When MoH(EtCp)2 adsorbed on Mo(110) is calculated with rev-vdW-DF2, the net atoms-in-molecules (AIM) charge of the adsorbate is -1.28 e, the work function change upon adsorption at one adsorbate per 1.75 nm² is -1.08 eV and the largest harmonic frequency of the adsorbed species is 3139 1/cm.

We ran rev-vdW-DF2 on SiBrCl/HfSi(210) (Si termination, lattice parameters b < c < a) and found that its net atoms-in-molecules (AIM) charge of the adsorbate is -0.72 e, its work function change upon adsorption at one adsorbate per 1.07 nm² is 0.13 eV and its largest harmonic frequency of the adsorbed species is 345 1/cm.

When SiF2 adsorbed on bare Co(0001) (coverage 1.19 per nm², intact) is calculated with r2SCAN+rVV10 (remark: a lower site may have been missed), the net QTAIM charge of the adsorbate is 0.10 e, the ΔΦ_ads is 0.41 eV and the absolute Hirshfeld spin moment of the adsorbate is 0.18 μ_B.

When P(CH3)2 on Cu(111) is calculated with rev-vdW-DF2, the net atoms-in-molecules (AIM) charge of the adsorbate is -0.02 e, the work function change upon adsorption at one adsorbate per 0.9 nm² is -0.85 eV and the largest harmonic frequency of the adsorbed species is 3010 1/cm.

We ran rev-vdW-DF2 on the NiCl/NiAl(110) adsorption system (Al/Ni-terminated, 7.5 Al(CH3)/nm² preadsorbed) (A = 0.94 nm²) (remark: the layer rearranges into a higher form than its reference, and a lower one may exist; an adsorbed state may be short-lived) and found that its net atoms-in-molecules (AIM) charge of the adsorbate is -1.45 e, its work-function difference between the surface with and without the adsorbate is 0.15 eV and its largest harmonic frequency of the adsorbed species is 241 1/cm.

We ran r2SCAN+rVV10 on thiophene adsorbed on hydroxylated monoclinic HfO2(-111), with 2.3 terminal OH and 2.3 bridging OH per nm² (molecularly adsorbed at 0.76 per nm²) and found that its net QTAIM charge of the adsorbate is 0.06 e and its adsorption-induced vacuum level shift is -0.25 eV.

We ran rev-vdW-DF2 on cyclo-CH(O)CHCHCHCH_ads at the Ir(211) surface and found that its net atoms-in-molecules (AIM) charge of the adsorbate is -0.48 e, its work function change upon adsorption at one adsorbate per 1.09 nm² is -0.73 eV and its largest harmonic frequency of the adsorbed species is 3100 1/cm.

We ran r2SCAN+rVV10 on benzene adsorbed on bare Rh(111) (molecularly adsorbed at 1.01 per nm²) and found that its net QTAIM charge of the adsorbate is -0.16 e and its ΔΦ_ads is -1.04 eV.